compound & symmetry & theory & remark & result \\
\hline
PbZnS$_{2}$ & I-42d, no. 122 & PBEsol & doubtful & mean electron effective mass 0.44 electron masses \\
TiAgF$_{6}$ & P-1, no. 2 & r²SCAN & - & net magnetic moment 0.12 μB per atom \\